Simulation summary

crystal & space group & system & method & remark & result \\
\hline
tetragonal ZrTi2V2N5 & I4/mmm, No. 139 & (001) slab, 10.6 Å thick film & HSE06 hybrid DFT & doubtful: it includes the strain energy of another functional's geometry & surface energy 1.19 J/m^2 \\
monoclinic CuZrF6 & C2/m, No. 12 & (001) slab, 4.1 Å thick film & r2SCAN+D3(BJ)-ATM & doubtful: it includes the strain energy of another functional's geometry & surface energy 0.30 J/m^2 \\
hexagonal Ti4SiC2S & P-6m2, No. 187 & (11-20) slab, 4.6 Å thick film & r2SCAN meta-GGA & - & surface energy 2.35 J/m^2 \\
Ni2SiO4 spinel & - & Fe_Ni, 1/8 substitution & r2SCAN+rVV10 & doubtful: it includes the strain energy of another functional's geometry & ΔE_sub -0.11 eV \\
tetragonal Ag5Cu4 & I4/mmm, No. 139 & (101) slab, 11.3 Å thick film & HSE06 hybrid DFT & - & near-Fermi-level density of states (DOS, window half-width ≈ 0.2 eV) 0.244 states/eV per atom \\
orthorhombic YRuRh2C & Cmmm, No. 65 & Ir_Rh, 1/12 substitution & DFT (PBEsol) & - & ΔE_sub 0.26 eV \\
hexagonal YScCTe & P63mc, No. 186 & neutral V_Te, 32-site supercell & DFT (PBEsol) & - & near-Fermi-level density of states (DOS, window half-width ≈ 0.4 eV) 0.384 states/eV per atom \\
monoclinic CsAgF3 & C2/m, No. 12 & Ni_Ag, 1/6 substitution & r2SCAN meta-GGA & - & near-Fermi-level density of states (DOS, window half-width ≈ 0.4 eV) 0.236 states/eV per atom \\